The (11-20) surface of TiCoAl2 in R3m (4.3 Å film) was studied in MACE-MPA-0 (machine-learned potential), where its specific surface energy equals 1.47 J m-2.
NbTi2C3(11-20) in P-3m1 (9.2 Å thick film) was studied in r²SCAN+SOC (remark: doubtful: it includes the strain energy of another functional's geometry), where its specific surface energy equals 3.70 J m-2.
Within HSE06 hybrid DFT, Mg3ScNi4(110) in P4/mmm (8.7 Å thick film) (remark: doubtful: it includes the strain energy of another functional's geometry) is found to have a specific surface energy of 1.26 J m-2.
Rh2O3(010) in Pbcn (7.7 Å thick film) was studied in r²SCAN+SOC (remark: doubtful: it includes the strain energy of another functional's geometry), where its specific surface energy equals 2.05 J m-2.
LaRuNiGa2(100) in P4/nmm (8.7 Å thick film) was studied in HSE06 hybrid DFT (remark: doubtful: it includes the strain energy of another functional's geometry), where its specific surface energy equals 1.39 J m-2.
Within DFT (PBEsol), NaICl2(10-10) in P63/mmc (7.6 Å thick film) is found to have a specific surface energy of 0.07 J m-2.
Ca2NiC2(010) in P-3m1 (6.6 Å thick film) was studied in PET-OMat-S (machine-learned potential), where its specific surface energy equals 0.56 J m-2.
Within HSE06 hybrid DFT, the (100) surface of ScNiC2 in P4/nmm (10.0 Å film) (remark: doubtful: it includes the strain energy of another functional's geometry) is found to have a specific surface energy of 2.12 J m-2.
Cs2SbOF5(100) in I4mm (12.6 Å thick film) was studied in HSE06 hybrid DFT, where its specific surface energy equals 0.10 J m-2.
The (100) surface of Mg4Ag3 in I4/mmm (8.3 Å film) was studied in DFT (PBEsol), where its specific surface energy equals 1.12 J m-2.
Within PET-OMAD-S (machine-learned potential), MoRh2Zn(110) in P4/mmm (3.9 Å thick film) is found to have a specific surface energy of 2.43 J m-2.
LaY3In2(110) in Pmc21 (9.3 Å thick film) was studied in DFT (PBEsol), where its specific surface energy equals 1.13 J m-2.
Within DFT (PBEsol), ordered In0.4Ga0.6P(100) in I-4m2 (5.9 Å thick film) is found to have a specific surface energy of 0.84 J m-2.
Yb2OS2(010) in P21/c (10.0 Å thick film) was studied in GAM (remark: doubtful: it includes the strain energy of another functional's geometry), where its specific surface energy equals 1.00 J m-2.
Cu2GeSTe2(100) in Imm2 (6.2 Å thick film) was studied in r²SCAN+SOC (remark: doubtful: it includes the strain energy of another functional's geometry), where its specific surface energy equals 0.36 J m-2.
Within DFT (PBEsol), FePt4(100) in I4/m (12.2 Å thick film) is found to have a specific surface energy of 2.57 J m-2.
TiNi2Cu(110) in P4/mmm (8.6 Å thick film) was studied in EAM (force field), where its specific surface energy equals 1.59 J m-2.
The (110) surface of YAgS2 in C2/m (11.5 Å film) was studied in WC (remark: doubtful: it includes the strain energy of another functional's geometry), where its specific surface energy equals 0.63 J m-2.
HfZrMoZn(110) in P4mm (9.5 Å thick film) was studied in MACE-MPA-0 (machine-learned potential), where its specific surface energy equals 1.81 J m-2.
MgGa5(010) in C2/m (8.0 Å thick film) was studied in r2SCAN meta-GGA (remark: doubtful: it includes the strain energy of another functional's geometry), where its specific surface energy equals 0.68 J m-2.
Within r²SCAN+D3(BJ)+SOC, TiTa2WN4(11-20) in P3m1 (5.8 Å thick film) (remark: doubtful: it includes the strain energy of another functional's geometry) is found to have a specific surface energy of 3.48 J m-2.
LaAuO(11-20) in R-3m (8.1 Å thick film) was studied in HSE06 hybrid DFT, where its specific surface energy equals 0.63 J m-2.
Ti4CrGa3(100) in I4/mmm (6.4 Å thick film) was studied in DFT (PBEsol), where its specific surface energy equals 1.97 J m-2.
Within r2SCAN meta-GGA, Ir4Pt5(100) in I4/mmm (4.1 Å thick film) is found to have a specific surface energy of 2.36 J m-2.